{"formula": "a single B adatom on monolayer 1T-ZrS2", "xc": "rev-vdW-DF2", "remark": "not checked against measurements", "adatom binding energy relative to the free atom (negative = bound) [eV]": -4.018}
{"formula": "baddeleyite (zirconia)", "case": "point defect Se_O, charge -1, spin 1/2, on the O site with 3 Zr at a mean 2.09 Å, about C1 symmetry, nucleus: Zr with 7 O at 2.04 to 2.34 Å and 1 Se at 3.42 Å, 4.03 Å from the atom with the most spin", "xc": "r²SCAN on HSE06 geometries", "remark": "hardly checked against measurements for such a metal; the orbital term is left out, and may be large; the isotropic part lacks core polarization; in a test radical the isotropic part was over 25% off the all-electron value", "⁹¹Zr anisotropic hyperfine coupling constant b (A∥ = a + 2b) [MHz]": 0.98}
{"formula": "gaseous GaCl2(NH2)", "case": "name: amidodichlorogallium", "xc": "binary-encounter-Bethe (BEB) theory on G0W0 levels//ωB97X-D3(BJ)", "remark": "this method missed its lab check", "maximum total EI cross section [Å²]": 11.8}
{"formula": "hydroxylated (101) face of α-cristobalite SiO2 with 4.9 OH nm⁻² present as single silanols", "case": "band of the torsion of OH bonded to B (one mode per cell) at the reacting site before the step B-O-H* + HfCl4 → B-O-HfCl3* + HCl (earlier: BCl3 binds at O-H and loses Cl as HCl, then H2O replaces the grafted group's Cl with OH, releasing HCl (twice)), simulation cell of 1.6 nm²", "xc": "r²SCAN+rVV10", "remark": "not checked against measurements", "infrared intensity I⊥ (per cell, field perpendicular to the surface plane) [km/mol]": 66}
{"formula": "RuSi (ruthenium monosilicide)", "sg": "Pm-3m", "case": "point defect Au_Si", "xc": "optB86b-vdW on r²SCAN geometries", "remark": "not checked against measurements; may not be converged with the cell's size", "Au impurity formation energy, referenced to bulk Au and bulk Si [eV]": 2.57}
{"formula": "formation of Rh(CH2CHCH2)(NH2)2(CO)2 from Rh(CH2CHCH2)(CO)2 and N2H4 by gas-phase oxidative addition", "xc": "CCSD(T)//ωB97X-D3(BJ)", "remark": "the same calculation in ωB97M-V missed its lab check on activation energies; spin-contaminated; its basis overbinds saddles with such heavy atoms, so the barrier is probably too low", "activation enthalpy ΔH‡ at 298 K for the singlet pathway from isolated reactants [kJ mol⁻¹]": 171.0}
{"formula": "zinc-blende GaAs", "sg": "F-43m", "case": "interstitial Cu, charge +1", "xc": "HSE06 (partly with r²SCAN force constants) + T-matrix", "remark": "not checked against measurements; the defect's scattering is probably a little low; a charged defect's resonance can depend on the cell's size; rough, as it relaxed to another structure than r2SCAN's; that move may be an artifact of one k-point", "lowest resonance frequency of phonon scattering from scattering phase shifts, sharp and broad resonances alike [THz]": 1.5}
{"formula": "monoclinic hafnium oxide", "sg": "P2_1/c", "case": "point defect Br_O, net charge 0, electron spin 1/2, host O site with 3 bonds to Hf averaging 2.08 Å, symmetry close to C1", "xc": "r²SCAN on HSE06 geometries", "total spin population on the Br atoms [electrons]": 0.01, "total spin population on the Hf atoms [electrons]": 0.67, "total spin population on the O atoms [electrons]": 0.32}